Calculated properties

Rb2MnF5 (space group P4/mmm) by PBEsol+DMFT → largest long-lived d-shell local moment in the paramagnetic state 3.913 μ_B, largest equal-time local magnetic moment of any d shell 3.964 μ_B
LaMnO3 (space group Pnma), neutral La vacancy, 40-atom cell by PBEsol+DMFT → largest long-lived d-shell local moment in the paramagnetic state 3.563 μ_B, largest equal-time local magnetic moment of any d shell 3.727 μ_B
Ni2GeO4 (space group Fd-3m), Zr substituting for Ni, 1 in 8 by PBEsol+DMFT → largest long-lived d-shell local moment in the paramagnetic state 1.904 μ_B, largest equal-time local magnetic moment of any d shell 1.938 μ_B
La2Ni2AsP (space group P-6m2), (11-20) surface, 4.1 Å film by PBEsol+DMFT → largest long-lived d-shell local moment in the paramagnetic state 0.035 μ_B, largest equal-time local magnetic moment of any d shell 0.966 μ_B
gadolinium nickelate (space group R3̄c), N dopant on an O site (N_O), dopant: N, 16.7% by PBEsol+DMFT → largest long-lived d-shell local moment in the paramagnetic state 0.334 μ_B, largest equal-time local magnetic moment of any d shell 1.280 μ_B
intermetallic Co₂Al₃Ga (space group Pn3̄m) by PBEsol+DMFT → largest long-lived d-shell local moment in the paramagnetic state 0.138 μ_B, largest equal-time local magnetic moment of any d shell 1.313 μ_B, quasiparticle mass enhancement 1/Z 1.275
intermetallic CrCo₅, (100) slab, slab thickness ca. 7 Å, Miller indices {110} referred to the underlying cubic lattice by PBEsol+DMFT → largest long-lived d-shell local moment in the paramagnetic state 0.650 μ_B, largest equal-time local magnetic moment of any d shell 2.196 μ_B, quasiparticle mass enhancement 1/Z 1.956
scandium chromium fluoride (Sc₂CrF₈) (space group C2/m), (110) facet, d_slab = 5.1 Å by PBEsol+DMFT → largest long-lived d-shell local moment in the paramagnetic state 3.919 μ_B, largest equal-time local magnetic moment of any d shell 3.948 μ_B
intermetallic ScFe₆Sn₆ (space group P6/mmm), Bi dopant on a Sn site (Bi_Sn) (site 3 of 3), 1-in-18 replacement by PBEsol+DMFT → largest long-lived d-shell local moment in the paramagnetic state 1.520 μ_B, largest equal-time local magnetic moment of any d shell 2.166 μ_B
zinc chromium telluride (ZnCr₂Te₄) (space group Fd3̄m) by PBEsol+DMFT → largest long-lived d-shell local moment in the paramagnetic state 3.403 μ_B, largest equal-time local magnetic moment of any d shell 3.607 μ_B
calcium titanium oxide (CaTi₂O₄) (space group Cmcm), Sr dopant on a Ca site (Sr_Ca), 1-in-6 replacement by PBEsol+DMFT → largest long-lived d-shell local moment in the paramagnetic state 0.230 μ_B, largest equal-time local magnetic moment of any d shell 1.341 μ_B
lanthanum titanium nitride (La₃Ti₂N₆), (101) slab, approximately 8 Å thick, indexed in the ordered unit cell, with V on the outermost Ti sites by PBEsol+DMFT → largest long-lived d-shell local moment in the paramagnetic state 0.000 μ_B, largest equal-time local magnetic moment of any d shell 1.609 μ_B